Simulation summary

Formula  Symmetry  Case  Method  Remark  Result
amorphous InGaZnO4 with a low mass density of 4.75 g cm⁻³  -  O atom (neighbours Ga at 1.79 Å (which has 4 O), In at 2.09 Å (5 O), In at 2.21 Å (4 O); 2.82 Å from the defect) at an O vacancy (charge 0; the missing O was bonded to 1 In, 1 Ga and 1 Zn; nearest metals In at 1.5 Å, Zn at 1.7 Å, Ga at 2.7 Å, Zn at 2.9 Å and Zn at 3.5 Å)  r2SCAN ΔSCF  not checked against measurements; a learned potential made the glass; includes a lasting rearrangement of the glass  oxygen 1s core-level binding energy minus its mean value in the film without defects -0.74 eV
nickel monosilicide  Pnma  Au interstitial migration, lattice parameters b < a < c  r2SCAN  not checked against measurements  energy barrier for migration parallel to [010] 2.43 eV; migration barrier within the (100) plane 2.56 eV; barrier to long-range 3D migration 2.71 eV; transition-state solution energy of Au, highest saddle, vs. elemental bulk Au 4.71 eV
gaseous c-C3F6⁺  -  doublet, rearranged, cation of: hexafluorocyclopropane  ωB97X-D3(BJ)  -  zero point energy (ZPE) 0.907 eV
gas-phase reaction SnH2 → SnH + H  -  -  a collision-limit estimate on ωB97M-V//PBE0-D3(BJ)  not checked against measurements; spin-orbit coupling is treated only roughly  log10 of the upper limit to the high-pressure-limit rate constant (s⁻¹) at 200 °C -12.1; log10 of the upper limit to the high-pressure-limit rate constant (s⁻¹) at 300 °C -7.2; log10 of the upper limit to the high-pressure-limit rate constant (s⁻¹) at 400 °C -3.8
AsEt3 adsorbed on α-cristobalite SiO2(101) with 4.9 single silanols per nm²  -  undissociated, 0.61 molecules/nm²  HSE06-D3//r2SCAN+rVV10  the same calculation in r2SCAN+rVV10 missed its lab check  ΔE_ads (negative means binding) -0.82 eV
free-standing (101) slab of polar orthorhombic (Pca21) HfO2 with 8 cation layers  -  uncapped clean surfaces, c-axis polar  PBEsol on r2SCAN+rVV10 geometries  not checked against measurements  E(parent bulk) − E(monoclinic P21/c bulk) 60.0 meV per cation
antipolar orthorhombic (Pbca) ZrO2 with Gd on 6.25% of the cation sites and compensating vacancies on 1.56% of the O sites  -  stress-free, one quasi-random Zr30Gd2O63 cell  PBEsol  not checked against measurements  relative energy with respect to the ferroelectric Pca2_1 phase -5.6 meV per formula unit
amorphous In-Ga-Zn oxide (In:Ga:Zn = 2:2:1)  -  O atom (bonded to 3 Ga; 2.38 Å from the defect) at interstitial H (charge -1; as H on metal; nearest metals Ga at 1.7 Å, Zn at 1.8 Å, Zn at 2.7 Å, Ga at 3.0 Å and Ga at 3.1 Å)  r2SCAN  not checked against measurements; a learned potential made the glass; usually not the lowest form at this charge; without the cell's charged background, about 0.2 eV higher per unit of positive charge; with the core hole its sign may differ  O 1s binding energy shift in the initial-state approximation, relative to the O mean in the pristine film -0.24 eV; O 1s binding energy shift in the initial-state approximation, relative to the same atom without the defect -0.47 eV
net deposition reaction RuCl4 (g) + 2⁄3 B2H6 (g) -> Ru (s) + 4⁄3 BCl3 (g) + 2 H2 (g)  -  -  RPBE//rev-vdW-DF2  this method missed its lab check, putting depositions too far uphill  electronic energy change of the reaction, ΔE -3.28 eV; reaction free energy ΔG(T = 200 °C, pi = 1 bar for each gas) -4.32 eV; reaction free energy ΔG(T = 300 °C, pi = 1 bar for each gas) -4.48 eV; reaction free energy ΔG(T = 400 °C, pi = 1 bar for each gas) -4.65 eV
CF2/CoSi2(111), clean surface, Si-Co-Si trilayer termination  -  coverage 0.91 per nm², reacted: split into CF (on Co and Si) and F (on Si), 1 C-F bond opened  r2SCAN+rVV10  not checked against measurements; other products may be lower  ΔE_ads, reactive, from the gas phase (exothermic < 0) -3.52 eV
silicon-I  -  point defect H_i, in the most stable geometry along its diffusion pathway  r2SCAN  this method missed its lab check  relaxation volume for q = -1, EF at the VBM 0.4 Å^3; relaxation volume ΔV_rel of the -1 charge state, Fermi energy at the conduction band edge 3.2 Å^3
gas-phase reaction cymene → cyclo[C(C(CH3)2)CHCHC(CH3)CHCH] + H  -  cymene: p-cymene  a collision-limit estimate on r2SCAN-D4//PBE0-D3(BJ) with Lindemann falloff  not checked against measurements  log10 of the upper limit to the rate constant in s⁻¹ at 300 °C in 100 Pa of N2 -13.3
initially bare Cu(110), after adsorbing 1.4 Br per nm²  -  reaction Br(g) → Br(surface), 0.72 nm² cell  rev-vdW-DF2//r2SCAN+rVV10  r2SCAN+rVV10 missed its lab check  avg. reaction energy, zero to current coverage -3.25 eV
layered hexagonal GaN (layers constrained to be planar) co-doped with 2.08% Zn on the cation sublattice and 2.08% O on the anion sublattice  -  fully relaxed, single Ga47ZnN47O SQS  r2SCAN+rVV10  -  effective coordination of O atoms 3.1; mean bond length around O 1.937 angstrom
β-Si3N4(0001) with 6.0 NH2 and 6.0 NH per nm²  -  loss peak (mostly the bend of NH bonded to two Si) in the infrared difference spectrum (after less before, reacting groups only, field normal to the surface, 20 cm-1 line width) of the step N-H* + MoF6 → N-MoF5* + HF, 1.5 nm² cell  r2SCAN+rVV10  not checked against measurements; the product may have lower forms  IR intensity loss per cell (equivalent single line of the same peak height) 24 km/mol
a-Al2O3 (7.2 OH/nm²)  -  reaction [C2H2N3]* + Mo(CO)6 → [C2H2N3]Mo(CO)5* + CO at a full inhibitor layer of 1,2,4-triazole (bound by triazole + OH* → C2H2N3* + H2O; 2.7 per nm²), cell footprint 1.11 nm²  optB88-vdW//r2SCAN+rVV10  not checked against measurements; an unconfirmed saddle; one patch of a glass that a learned potential made; the slab has a lower form  ΔETS (vs. separated reactants) 0.77 eV; activation barrier relative to the adsorbed state 1.72 eV